Computed values

- TiC (Fm-3m), Pt migration by the interstitial mechanism: RPBE on r2SCAN geometries (remark: not checked against measurements) migration barrier (in all three dimensions) 2.90 eV, solution energy at the highest saddle (against bulk Pt) 9.41 eV, energy of the true interstitial above the lowest form, where it takes a host atom's site 2.76 eV, migration barrier as a true interstitial, never resting on a host atom's site 0.57 eV
- H-terminated Si(100)-(2×1), one H per dimer atom, etch step (*Si)SiF3 + HF(g) + HF(g) → *SiH + HF(g) + SiF4(g) (HF breaking the last Si-Si back bond, with a second HF as the proton's relay; once the site has reacted with 2 HF), periodic surface cell, 1.18 nm² in area: transition-state theory on HSE06-D3(BJ)//r2SCAN+rVV10 (remark: r2SCAN+rVV10 missed its lab check on barriers) log10 of the rate constant of crossing the barrier in s⁻¹ (from the adsorbed state, 25 °C) -16.5, log10 of the rate constant of crossing the barrier in s⁻¹ (from the adsorbed state, 250 °C) -4.3, log10 of the rate constant of crossing the barrier in s⁻¹ (from the adsorbed state, 600 °C) 2.2
- c-In2O3, Cl_O: HSE06 + a hydrogenic model with r2SCAN's band mass (remark: the host's gap may be too narrow; this method missed its lab check) transition level above valence band (+1/0) 2.58 eV, transition level below conduction band (+1/0) 0.03 eV
- β2(2×4) reconstruction of otherwise bare GaAs(001), reaction H2(g) + CH3* → H* + CH4(g) (exchange with a surface group; the molecule's H atom bonds to the surface group's C atom, and the rest of the molecule stays on the surface) at a surface Ga atom at the trench's edge, As-H at a neighbouring site, 2.55 nm² periodic surface cell: RPBE//r2SCAN+rVV10 (remark: not checked against measurements) activation barrier (from the adsorbed state) 2.30 eV, transition-state energy (relative to the separated reactants) 2.36 eV, reverse barrier (from the adsorbed products) 2.66 eV, overall barrier (largest rise from any state to a later one, desorption included) 2.36 eV
- pristine Ru(0001), HfCl4 adsorbed on a full inhibitor layer of 1,3-dimethylimidazol-2-ylidene (bound by IMe → C5H7N2* + ½ H2; 3.8 per nm²), 1.57 nm² of surface per supercell: transition-state theory on rev-vdW-DF2//r2SCAN+rVV10 (remark: not checked against measurements; with estimated vibrations) log10 of the rate constant of molecular desorption in s⁻¹ (150 °C) 12.3
- aqueous cleavage of the Si-O bond of Si(OH)2-O in the ring Si(OH)2O(Si(OH)2O)2 (a cluster model of strained SiO2) by OH⁻, microsolvated by 3 extra waters, 1 mol/L etchant, associative route: ωB97M-V/SMD//B3LYP-D4 (remark: this method missed its lab check) electronic energy of the reactant complex relative to the separated reactants -124.6 kJ/mol, electronic energy of the first transition state relative to the separated reactants (Si-O forms and 2 H transfers) -65.0 kJ/mol, electronic energy of the intermediate relative to the separated reactants (adduct) -114.9 kJ/mol, electronic energy of the second transition state relative to the separated reactants (Si-O breaks) -87.6 kJ/mol, electronic energy of the product complex relative to the separated reactants -119.4 kJ/mol
- the gas-phase dissociative electron attachment e⁻ + TiCp(OMe) → TiCp + OCH3⁻: ωB97M-V//ωB97X-D3(BJ) (remark: not checked against measurements; a ground state's spin is unsure) thermochemical threshold energy at 0 K 3.52 eV
- bare, unpassivated (0001) surface of the α polymorph of Al2O3, C atom (in C3H5O2; bonded to 2 H and 2 C) of reacted EtCOOH (split into C3H5O2 (on Al) and H (on O)), adsorbed at a surface density of 0.73 × 10¹⁴ per cm²: HSE06 ΔSCF on r2SCAN+rVV10 geometries (remark: other products may be lower) core-level C 1s binding energy (from the vacuum level of the adsorbate-free surface, calibrated to one measured line) 290.63 eV